First-principles data

Calculations on the gas-phase reaction [WBr5]2 → 2 WBr5 with a collision-limit estimate on PBE0-D3(BJ) (remark: not checked against measurements; a ground state's spin is unsure; spin-orbit coupling is treated only roughly) yield a log10 of an upper bound on the high-pressure rate constant in s⁻¹ (200 °C) of 12.7.
Calculations on the gas-phase reaction WBr2 → WBr + Br with a collision-limit estimate on CCSD(T)//PBE0-D3(BJ) (remark: not checked against measurements; a ground state's spin is unsure) yield a log10 of an upper bound on the high-pressure rate constant in s⁻¹ (200 °C) of -25.8, a log10 of an upper bound on the high-pressure rate constant in s⁻¹ (300 °C) of -18.6 and a log10 of an upper bound on the high-pressure rate constant in s⁻¹ (400 °C) of -13.5.
With a collision-limit estimate on ωB97M-V//PBE0-D3(BJ), we obtain for the gas-phase reaction Se(SMe)2 → Se(SMe) + SMe (remark: not checked against measurements) a log10 of an upper bound on the high-pressure rate constant in s⁻¹ (200 °C) of -3.8, a log10 of an upper bound on the high-pressure rate constant in s⁻¹ (300 °C) of 0.1 and a log10 of an upper bound on the high-pressure rate constant in s⁻¹ (400 °C) of 2.9.
With a collision-limit estimate on ωB97M(2)//PBE0-D3(BJ), we obtain for the gas-phase reaction YEtCl2 → YCl2 + Et (remark: not checked against measurements) a log10 of an upper bound on the high-pressure rate constant in s⁻¹ (200 °C) of -10.6, a log10 of an upper bound on the high-pressure rate constant in s⁻¹ (300 °C) of -5.4 and a log10 of an upper bound on the high-pressure rate constant in s⁻¹ (400 °C) of -1.8.
Calculations on the gas-phase reaction TaEt5 → TaEt4 + Et with a collision-limit estimate on PBE0-D3(BJ) (remark: not checked against measurements) yield a log10 of an upper bound on the high-pressure rate constant in s⁻¹ (200 °C) of -1.3, a log10 of an upper bound on the high-pressure rate constant in s⁻¹ (300 °C) of 2.6 and a log10 of an upper bound on the high-pressure rate constant in s⁻¹ (400 °C) of 5.2.
Calculations on the gas-phase reaction InMe(NMe2)2 → In(NMe2)2 + Me with a collision-limit estimate on ωB97M-V//PBE0-D3(BJ) (remark: not checked against measurements) yield a log10 of an upper bound on the high-pressure rate constant in s⁻¹ (200 °C) of -12.1, a log10 of an upper bound on the high-pressure rate constant in s⁻¹ (300 °C) of -6.9 and a log10 of an upper bound on the high-pressure rate constant in s⁻¹ (400 °C) of -3.2.
Calculations on the gas-phase reaction Al(NEtMe)3 → Al(NEtMe)2 + NEtMe with a collision-limit estimate on ωB97M(2)//PBE0-D3(BJ) (remark: not checked against measurements) yield a log10 of an upper bound on the high-pressure rate constant in s⁻¹ (200 °C) of -22.2, a log10 of an upper bound on the high-pressure rate constant in s⁻¹ (300 °C) of -14.7 and a log10 of an upper bound on the high-pressure rate constant in s⁻¹ (400 °C) of -9.5.
Calculations on the gas-phase reaction GeF4(OMe2) → GeF4 + Me2O with a collision-limit estimate on ωB97M(2)//PBE0-D3(BJ) (remark: not checked against measurements) yield a log10 of an upper bound on the high-pressure rate constant in s⁻¹ (200 °C) of 12.7.
Calculations on the gas-phase reaction HfF3(OH) → HfF3 + OH with a collision-limit estimate on CCSD(T)//PBE0-D3(BJ) (remark: not checked against measurements) yield a log10 of an upper bound on the high-pressure rate constant in s⁻¹ (200 °C) of -44.8, a log10 of an upper bound on the high-pressure rate constant in s⁻¹ (300 °C) of -34.0 and a log10 of an upper bound on the high-pressure rate constant in s⁻¹ (400 °C) of -26.5.
Calculations on the gas-phase reaction TaF5(PH3) → TaF5 + PH3 with a collision-limit estimate on PBE0-D3(BJ) (remark: not checked against measurements) yield a log10 of an upper bound on the high-pressure rate constant in s⁻¹ (200 °C) of 10.1, a log10 of an upper bound on the high-pressure rate constant in s⁻¹ (300 °C) of 11.1 and a log10 of an upper bound on the high-pressure rate constant in s⁻¹ (400 °C) of 11.8.
With a collision-limit estimate on ωB97M-V//PBE0-D3(BJ), we obtain for the gas-phase reaction ScCl2(NHtBu) → ScCl2 + NHtBu (remark: not checked against measurements) a log10 of an upper bound on the high-pressure rate constant in s⁻¹ (200 °C) of -24.1, a log10 of an upper bound on the high-pressure rate constant in s⁻¹ (300 °C) of -16.5 and a log10 of an upper bound on the high-pressure rate constant in s⁻¹ (400 °C) of -11.1.
With a collision-limit estimate on CCSD(T)//PBE0-D3(BJ), we obtain for the gas-phase reaction Ge(tfac)2 → Ge(tfac) + tfac (tfac: trifluoroacetylacetonato) (remark: not checked against measurements) a log10 of an upper bound on the high-pressure rate constant in s⁻¹ (200 °C) of -15.4, a log10 of an upper bound on the high-pressure rate constant in s⁻¹ (300 °C) of -9.0 and a log10 of an upper bound on the high-pressure rate constant in s⁻¹ (400 °C) of -4.5.
Calculations on the gas-phase reaction SeH(OEt) → SeH + OEt with a collision-limit estimate on ωB97M(2)//PBE0-D3(BJ) (remark: not checked against measurements) yield a log10 of an upper bound on the high-pressure rate constant in s⁻¹ (200 °C) of -6.3, a log10 of an upper bound on the high-pressure rate constant in s⁻¹ (300 °C) of -2.1 and a log10 of an upper bound on the high-pressure rate constant in s⁻¹ (400 °C) of 0.9.
Calculations on the gas-phase reaction ScPh3 → ScPh2 + Ph with a collision-limit estimate on r2SCAN-D4//PBE0-D3(BJ) (remark: not checked against measurements) yield a log10 of an upper bound on the high-pressure rate constant in s⁻¹ (200 °C) of -15.8, a log10 of an upper bound on the high-pressure rate constant in s⁻¹ (300 °C) of -9.6 and a log10 of an upper bound on the high-pressure rate constant in s⁻¹ (400 °C) of -5.1.
Calculations on the gas-phase reaction Te(NEt2)2 → Te(NEt2) + NEt2 with a collision-limit estimate on ωB97M(2)//PBE0-D3(BJ) (remark: not checked against measurements) yield a log10 of an upper bound on the high-pressure rate constant in s⁻¹ (200 °C) of 1.0, a log10 of an upper bound on the high-pressure rate constant in s⁻¹ (300 °C) of 4.4 and a log10 of an upper bound on the high-pressure rate constant in s⁻¹ (400 °C) of 6.7.
Calculations on the gas-phase reaction BMe2(OPh) → BMe2 + OPh with a collision-limit estimate on ωB97M-V//PBE0-D3(BJ) (remark: not checked against measurements) yield a log10 of an upper bound on the high-pressure rate constant in s⁻¹ (200 °C) of -35.5, a log10 of an upper bound on the high-pressure rate constant in s⁻¹ (300 °C) of -25.9 and a log10 of an upper bound on the high-pressure rate constant in s⁻¹ (400 °C) of -19.1.
Calculations on the gas-phase reaction MnBr3 → MnBr2 + Br with a collision-limit estimate on PBE0-D3(BJ) (remark: not checked against measurements) yield a log10 of an upper bound on the high-pressure rate constant in s⁻¹ (200 °C) of 1.8, a log10 of an upper bound on the high-pressure rate constant in s⁻¹ (300 °C) of 4.2 and a log10 of an upper bound on the high-pressure rate constant in s⁻¹ (400 °C) of 5.8.
With a collision-limit estimate on ωB97M-V//PBE0-D3(BJ), we obtain for the gas-phase reaction TeMe(NEt2) → TeMe + NEt2 (remark: not checked against measurements; spin-orbit coupling is treated only roughly) a log10 of an upper bound on the high-pressure rate constant in s⁻¹ (200 °C) of 1.3, a log10 of an upper bound on the high-pressure rate constant in s⁻¹ (300 °C) of 4.4 and a log10 of an upper bound on the high-pressure rate constant in s⁻¹ (400 °C) of 6.5.
Calculations on the gas-phase reaction Mo(PF3)6 → Mo(PF3)5 + PF3 with a collision-limit estimate on r2SCAN-D4//PBE0-D3(BJ) (remark: not checked against measurements) yield a log10 of an upper bound on the high-pressure rate constant in s⁻¹ (200 °C) of 0.5, a log10 of an upper bound on the high-pressure rate constant in s⁻¹ (300 °C) of 4.0 and a log10 of an upper bound on the high-pressure rate constant in s⁻¹ (400 °C) of 6.5.
With a collision-limit estimate on CCSD(T)//PBE0-D3(BJ), we obtain for the gas-phase reaction GeCl3(OH) → GeCl2(OH) + Cl (remark: not checked against measurements) a log10 of an upper bound on the high-pressure rate constant in s⁻¹ (200 °C) of -24.7, a log10 of an upper bound on the high-pressure rate constant in s⁻¹ (300 °C) of -17.4 and a log10 of an upper bound on the high-pressure rate constant in s⁻¹ (400 °C) of -12.2.
Calculations on the gas-phase reaction ScMe3 → ScMe2 + Me with a collision-limit estimate on r2SCAN-D4//PBE0-D3(BJ) (remark: not checked against measurements) yield a log10 of an upper bound on the high-pressure rate constant in s⁻¹ (200 °C) of -12.2, a log10 of an upper bound on the high-pressure rate constant in s⁻¹ (300 °C) of -7.1 and a log10 of an upper bound on the high-pressure rate constant in s⁻¹ (400 °C) of -3.6.
With a collision-limit estimate on PBE0-D3(BJ), we obtain for the gas-phase reaction ReH(CO)5 → Re(CO)5 + H (remark: not checked against measurements) a log10 of an upper bound on the high-pressure rate constant in s⁻¹ (200 °C) of -15.6, a log10 of an upper bound on the high-pressure rate constant in s⁻¹ (300 °C) of -10.0 and a log10 of an upper bound on the high-pressure rate constant in s⁻¹ (400 °C) of -6.0.
Calculations on the gas-phase reaction Ti(NMe2)3 → Ti(NMe2)2 + NMe2 with a collision-limit estimate on ωB97M(2)//PBE0-D3(BJ) (remark: not checked against measurements) yield a log10 of an upper bound on the high-pressure rate constant in s⁻¹ (200 °C) of -19.6, a log10 of an upper bound on the high-pressure rate constant in s⁻¹ (300 °C) of -12.8 and a log10 of an upper bound on the high-pressure rate constant in s⁻¹ (400 °C) of -8.0.
Calculations on the gas-phase reaction Si(vinyl)(OMe)3 → Si(OMe)3 + vinyl with a collision-limit estimate on PBE0-D3(BJ) (remark: not checked against measurements) yield a log10 of an upper bound on the high-pressure rate constant in s⁻¹ (200 °C) of -26.9, a log10 of an upper bound on the high-pressure rate constant in s⁻¹ (300 °C) of -18.8 and a log10 of an upper bound on the high-pressure rate constant in s⁻¹ (400 °C) of -13.2.